Computed values

r2SCAN+rVV10 predicts that ordered Ga0.4Al0.6N in Imm2, No. 44 has a CBM effective mass of 0.26 m_0.
r2SCAN meta-GGA predicts that Al3GaInN5 in Imm2, No. 44 has a ρ of 4.828 g/cm3, a mean nearest-neighbor separation of 1.935 angstrom, a unit cell dimension a of 3.191 angstrom, a lattice parameter b of 3.192 angstrom, a lattice parameter c of 22.66 angstrom and a N-site bond length averaged over the 4 nearest neighbours of 1.960 angstrom.
r2SCAN meta-GGA gives AuBi4In3 in I-42m, No. 121 a min. optical phonon freq. at Γ (imag. as negative) of 23.86 cm-1.
r2SCAN+rVV10 gives Co5Rh4Ru in P4/mmm, No. 123 an electronic density of states near the Fermi level (within about 0.2 eV) of 0.660 states/eV per atom, a spin polarisation near the Fermi level of -68.75 % and a maximum site-projected spin moment of 2.334 μ_B.
rVV10 predicts that CaClNaS in R3m, No. 160 (remark: doubtful) has a directionally averaged hole effective mass (harmonic mean) of 1.293 m_0.
DFT (PBEsol) gives BaSrZn2SiGa in P3m1 (on the lattice of BaSrZn2SiSn) a 300 K lattice-scattering resistivity in the basal plane of 57.82 uOhm cm, a c-axis electron-phonon resistivity at room temperature of 143.9 uOhm cm, an electron-phonon mass enhancement parameter λ of 0.488 and a mean free path of electrons at room temperature of 3.480 nm.
DFT (PBEsol) gives O8PbRb2Se2 in R-3m, No. 166 a min. optical phonon freq. at Γ (imag. as negative) of -35.14 cm-1, an orientationally averaged electronic relative permittivity ε_r,∞ of 3.313, an orientationally averaged refractive index in the long-wavelength limit of 1.820 and a birefringence (n_e − n_o) of -0.108.
r2SCAN meta-GGA gives Al2As5In4N in Pm, No. 6 (on the lattice of In4Al2NP5) a mean nearest-neighbor separation of 2.335 angstrom and an As-site bond length averaged over the 4 nearest neighbours of 2.485 angstrom.